| compound | space group | system | method | remark | result |
|---|---|---|---|---|---|
| dissociation of adsorbed H₂O₂ into 2 OH* on Ir(111) precovered with 1.9 EtCp nm⁻² | - | slab cell with a surface area of 1.61 nm² | r2SCAN+rVV10//rev-vdW-DF2 | the same calculation in rev-vdW-DF2 missed its lab check on clean surfaces' barriers; any barrier to entering the layer is left out | apparent activation energy relative to the gas-phase reactant -0.82 eV |
| α-quartz SiO₂ | P3₂21 | technetium-for-silicon substitution (Tc(Si)), charge 0, spin 1/2, about C2 symmetry, nucleus: Tc with 4 O at 1.85 to 1.86 Å, part of the defect and with the most spin | DFT-HSE06 | transition-metal guests' couplings missed their lab check; the ground state is unsure; the orbital term is left out, and may be large | smallest-magnitude principal component of the technetium-99 hyperfine interaction -287 MHz; intermediate-magnitude principal value of the ⁹⁹Tc hyperfine tensor -380 MHz; ⁹⁹Tc hyperfine A-tensor eigenvalue with the largest absolute value -733 MHz; ⁹⁹Tc isotropic HFCC from core polarisation alone -79.9 MHz |
| wurtzite GaN alloyed with Ca and Zr at 8.33% and 8.33% of the cation sites, respectively | - | biaxially strained (-2%) (0001) film, single Ga₄₀Ca₄Zr₄N₄₈ SQS, coherent polarization reversal through the layered hexagonal phase | DFT (LDA) | the same calculation in r2SCAN+rVV10 missed its lab check; real films switch at far lower fields | intrinsic coercive field from the maximum slope of the switching path, forward 44.4 MV/cm; theoretical intrinsic coercivity from the steepest slope of the polarization-reversal path, backward 43.2 MV/cm |
| Si(100)-(2×1):I with one I per dimer atom | - | etch step (*Si)2(*SiI)SiI + NH3(g) → (*Si)2(*SiI)Si(NH2) + HI(g) (NH3 replacing I), A_cell = 1.18 nm² | transition-state theory on r2SCAN+rVV10 | this method missed its lab check on barriers; a higher saddle may lie on the way; includes the strain of a crowded layer | log₁₀[r(1 Torr, 25 °C)/s⁻¹] for reaction from the gas phase (r per free site) -8.4; log₁₀[r(1 Torr, 250 °C)/s⁻¹] for reaction from the gas phase (r per free site) -4.1; log₁₀[r(1 Torr, 600 °C)/s⁻¹] for reaction from the gas phase (r per free site) -1.7; log10 of the rate constant in s⁻¹ for passage from the adsorbed state through the TS at 25 °C -2.4 |
| (100)-oriented aluminum with 0.8 × 10¹⁴ chlorine atoms/cm² added to its bare surface | - | recoil ejection of Cl from the surface, momentum imparted along the outward normal to the topmost atom, Cl, held to the surface by 2 Cl-Al bonds, 1.27 nm² surface cell at 0 K | r2SCAN+rVV10 on r2SCAN geometries | the same calculation in r2SCAN missed its lab check on differences between elements' cohesive energies | frozen-geometry removal energy E_rem of neutral Cl 3.54 eV |
| inward Si diffusion at Al-terminated θ-CuAl₂(001) | - | Si coverage 1.4 nm⁻², inward, lowest-energy surface site → lowest-energy site at 2.15–5 Å depth | BEEF-vdW on rescaled rev-vdW-DF2 geometries | not checked against measurements; the saddle leads to a state with a displaced host atom | overall energy barrier without zero-point correction 1.93 eV |
| La_i in amorphous Ta₄₀W₃₅Si₂₅ | - | initial guess: largest voids, structure relaxed, mean across sites | RPBE on r2SCAN geometries | the same calculation in r2SCAN missed its lab check; a learned potential made the glass; the glass settled further at some sites; single hops understate the barrier to diffusion | migration barrier of the lowest-energy single hop, relative to its starting site 2.95 eV; insertion energy at the transition state of the easiest hop, with respect to bulk La 6.03 eV |
| amorphous InZnO_x (In/Zn = 5/1) | - | O atom (bonded to 3 In; 1.82 Å from the defect) at interstitial H (charge -1; as a hydroxyl; nearest metals In at 2.5 Å, In at 2.6 Å, In at 2.6 Å, In at 2.8 Å and In at 2.9 Å) | LAK on r2SCAN geometries | such values missed their lab check; a learned potential made the glass; it may ionize in a larger cell; metals trap two of the electrons, and in HSE06 such forms are almost never as stable as charge +1 | ¹⁷O quadrupole coupling constant (C_Q) 3.44 MHz |
| hexagonal La₂O₃ | - | zirconium-for-lanthanum substitution paired with a fluorine-for-oxygen substitution (Zr(La)–F(O)), charge -1, spin 1/2, on the O site with 6 La at a mean 2.73 Å, about C1 symmetry, nucleus: Zr with 5 O at 2.05 to 2.20 Å, part of the defect, 4.22 Å from the atom with the most spin | PBEsol on HSE06 geometries | the cell is far too small for this state | C_Q(⁹¹Zr) -67.8 MHz; spin density integrated over the atom's Voronoi cell 0.008 electrons |
| B4 ZnO | - | sulfur-for-oxygen substitution paired with a sulfur-for-oxygen substitution (S(O)–S(O)), charge +1, spin 1/2, about Cs symmetry, nucleus: Zn with 2 O at 1.89 Å and 2 S at 2.27 Å, 2.27 Å from the atom with the most spin | r2SCAN on HSE06 geometries | this charge is never the stable one | spin density integrated over the atom's Voronoi cell 0.026 electrons |
| gaseous AsOBr3 | - | name: tribromooxoarsenic | G0W0@ωB97X-D3(BJ)//ωB97X-D3(BJ) | - | binding energy of occupied level 1 counted down from the HOMO, degenerate levels counted once 11.1 eV; binding energy of occupied level 2 counted down from the HOMO, degenerate levels counted once 11.3 eV; binding energy of occupied level 3 counted down from the HOMO, degenerate levels counted once 11.6 eV; binding energy of occupied level 4 counted down from the HOMO, degenerate levels counted once 12.1 eV; binding energy of occupied level 5 counted down from the HOMO, degenerate levels counted once 12.3 eV; binding energy of occupied level 6 counted down from the HOMO, degenerate levels counted once 14.2 eV |
| β-Si₃N₄ | - | hydrogen interstitial paired with an oxygen-for-nitrogen substitution (Hᵢ–O(N)), 3-fold Si-coordinated N site, mean distance 1.74 Å, total magnetic moment 1 μB for q = -1 and 0 μB for q = -2, metastable configuration for q = -1 | HISS | one charge is never the lowest (negative U); it has rearranged away from the named sites; the pair isn't bound at some charges; such values missed their lab check | optical ionization energy (vertical) for electron detrapping from charge -2 4.07 eV; vertical emission energy for radiative capture of a hole by the defect in charge state -2 2.55 eV |
| wurtzite AlN | - | gallium-for-aluminum substitution paired with a carbon-for-nitrogen substitution (Ga(Al)–C(N)), charge -1, C3v symmetry, atom: the defect's C, with 3 Al and 1 Ga as neighbours | RPBE at r2SCAN's lattice | - | highest local vibrational mode (LVM) frequency with only this atom allowed to move 771 cm-1 |
| CN(ads) on RuAl(110), mixed Al–Ru termination | - | slab cell with a surface area of 1.01 nm² | r2SCAN+rVV10//rev-vdW-DF2 | not checked against measurements; the slab's lower magnetic state isn't used | mean formation energy per adsorbate at 1.0 per nm², referenced to CH₄(g), NH₃(g) and H₂(g) 1.86 eV; mean formation energy per adsorbate at 3.0 per nm², referenced to CH₄(g), NH₃(g) and H₂(g) 1.91 eV; mean formation energy per adsorbate at 3.9 per nm², referenced to CH₄(g), NH₃(g) and H₂(g) 1.88 eV; mean formation energy per adsorbate at 5.9 per nm², referenced to CH₄(g), NH₃(g) and H₂(g) 2.02 eV; mean formation energy per adsorbate at 7.9 per nm², referenced to CH₄(g), NH₃(g) and H₂(g) 2.05 eV; mean formation energy per adsorbate at 9.9 per nm², referenced to CH₄(g), NH₃(g) and H₂(g) 2.54 eV |
| MoC | P-6m2 | vacancy-mediated nickel diffusion, Mo-site substitutional–vacancy pair, vacancy also on the Mo site | DFT-r2SCAN | - | net Bader charge of the Ni atom in the transition state 0.51 e; m_Ni at the TS 0 Bohr magnetons; transition-state relaxation volume -1.9 Å3; d_min(Ni-C) at the TS 2.15 Å; d_min(Ni-Mo) at the TS 2.73 Å |
| Mo | Im-3m | complex of an interstitial O atom and a substitutional S_Mo defect, 108 atoms in the defect-free supercell | DFT-r2SCAN | not checked against measurements; the interaction reaches far, so further shells and periodic images may matter; only an order of magnitude, with no vibrational entropy | log₁₀ K_eq for the pairing reaction X + Y ⇌ XY at 100 °C (dilute limit, concentrations normalized per host atom) 24.0; log₁₀ K_eq for the pairing reaction X + Y ⇌ XY at 400 °C (dilute limit, concentrations normalized per host atom) 13.1 |
| amorphous In-Zn oxide (In:Zn = 2:1) | - | In atom (bonded to 5 O and 1 H; to 6 O without the defect; 2.20 Å from the defect) at an O vacancy holding one H (charge +1; as H on metal; the missing O was bonded to 4 In; nearest metals In at 2.1 Å, In at 2.2 Å, In at 2.4 Å, In at 2.8 Å and Zn at 3.7 Å) | LAK on r2SCAN geometries | such values missed their lab check, which had only other elements; a learned potential made the glass; the structure isn't a minimum in HSE06 | nuclear quadrupole interaction constant C_Q(¹¹⁵In) 295 MHz |
| GaN(0001) with a mixed termination of 75% Ga–OH and 25% Ga–H₂O | - | etch step *Ga + *OH + HBr(g) → *Ga-Br + H2O(g) (HBr turning OH into H2O), 1.05 nm² slab cell | r2SCAN+rVV10 | other bonds change too; the polar slab has an unscreened field; the saddle covers only a later part of the step; the saddle may be that of another motion; the surface is metastable, as it has a lower form | gallium-bromine distance in the transition-state geometry, for the bond that forms 3.82 Å; oxygen-hydrogen distance in the transition-state geometry, for the bond that forms 1.00 Å; interatomic Br-H distance in the activated complex (bond cleaved by the reaction) 2.11 Å; interatomic O-Ga distance in the activated complex (bond cleaved by the reaction) 1.90 Å; lower limit of the imaginary vibrational frequency at the transition state 43 cm-1 |
| otherwise clean GaAs(110) surface | - | reaction C(CH3)3* → H* + CH2C(CH3)2(g) (β-hydride elimination; the group's β H atom goes to the Ga atom that bore the alkyl) at two bonded surface atoms (Ga-C(CH3)3 and bare As), in-plane supercell area 1.35 nm² | HSE06-D3(BJ)//r2SCAN+rVV10 | not checked against measurements; a higher saddle may lie on the way; a lower path may exist; the saddle covers only a later part of the step; the saddle covers only part of the step; the surface rearranged as it relaxed | reverse activation energy from the adsorbed products 0.63 eV |
| reaction Ti(CH3NCH2)(N(CH3)2)3* → Ti(N(CH3)2)3* + CH3NCH2* on Si/Ti-terminated C54-TiSi2(131) (axes a < b < c) | - | - | rev-vdW-DF2 | this method missed its lab check | intrinsic activation energy of the surface step, from the adsorbed reactant 0.32 eV |
| cubic Y₂O₃ | Ia-3 | iron-for-yttrium substitution (Fe(Y)), at the 8a Wyckoff position with 6 O nearest neighbours, average distance 2.28 Å | r2SCAN with HSE06 band edges | such peaks were too low in GaN; this method missed its lab check on levels | vertical emission energy for radiative hole capture by the -1 state 2.45 eV |
| the first intermediate in the aqueous cleavage of the Si-Si bond of Si(SiH3)F2-SiH3 (a cluster model of silicon) by OH⁻ | - | 2 further explicit waters, etchant at 1 mol/L, associative path; at this point: adduct | ωB97M-V/SMD//B3LYP-D4 | - | WBI(Si–Si_leaving) 0.91; IAO charge on the central Si atom 1.19 e; intrinsic atomic orbital (IAO) charge of the departing silicon 0.31 e; Wiberg bond order (WBO) of the new silicon–oxygen bond 0.68 |
| GaSb | F-43m | Sb knock-on, PKA coordinated by 4 Ga, 144-atom supercell, 0 K, recoil direction [-0.2 -1 -0.57], 29° from the direction to a bonded neighbor, impact parameter 1.3 Å with the Ga atom 2.3 Å ahead, single trajectory, PKA energy 14.3 eV | r2SCAN molecular dynamics | - | distance between the recoiling atom and its original site 865.62 fs into the recoil 0.30 Å |
| amorphous In-Ga-Zn-O (In:Ga:Zn = 2:1:2) | - | O atom (neighbours Ga at 1.79 Å (which has 3 O), Zn at 1.91 Å (4 O), In at 2.15 Å (5 O); 2.91 Å from the defect) at an O vacancy with one H 3.8 Å away (charge 0; as H on metal; the missing O was bonded to 2 In and 1 Zn; the metals nearest to the vacant site are Zn at 1.6 Å, Ga at 1.8 Å, Zn at 2.2 Å, Zn at 3.1 Å and In at 3.1 Å) | LAK on r2SCAN geometries | not checked against measurements; a learned potential made the glass; this form is never the stable one in HSE06 | ¹⁷O isotropic hyperfine coupling constant -46.0 MHz; smallest-magnitude principal value of the ¹⁷O hyperfine tensor -32.9 MHz; ¹⁷O hyperfine coupling A_yy (intermediate-magnitude principal value) -33.3 MHz; ¹⁷O hyperfine principal value (largest in magnitude) -71.8 MHz |